DFT results

Compound & Symmetry & System & Functional & Remark & Result \\
\hline
cinnabar (mercury(II) sulfide) & P3_221, #154 & Fe_Hg, substitution level 1/12 & rVV10 & - & net spin magnetization integrated over the cell 4 μ_B; maximum spin magnetic moment on a single atom 3.226 μ_B \\
NaMn3O6 & C2/m, #12 & (010) surface plane, 16.9-Å-thick slab & SOGGA & - & maximum spin magnetic moment on a single atom 3.539 μ_B \\
Ir7Rh2 & P-31m & - & PET-MAD-S 1.6 (machine-learned potential) & - & E_f -0.01 eV atom⁻¹ \\
Cu3Au-type VIr3 & - & Au_V, substitution level 1/8 & HSE06 & - & DOS within ~0.4 eV of E_F 0.453 states/eV per atom \\
Pb4Hf3TiO12 & Pm & Sn substituting for Pb (site 3 of 3), 1 in 8 & HSE06 & - & calculated largest energy gap near the Fermi level 3.433 eV; calculated highest occupied to lowest unoccupied eigenvalue gap 3.433 eV \\
ScI3 & R-3 & sheet, 2 layers & HISS & - & calculated E_g^dir 3.868 eV \\
La3NiAl5 & P-62m, #189 & Sn_Al (6-fold site), 20% Sn doping & PBEsol+DMFT & - & largest paramagnetic-state d-shell local moment at long times 0.105 μ_B; largest instantaneous d-shell moment m_inst 1.010 μ_B \\
Ba3Ru2O7 & I4/mmm, #139 & - & MS1 & doubtful: it includes the strain energy of another functional's geometry & E_f -2.07 eV atom⁻¹ \\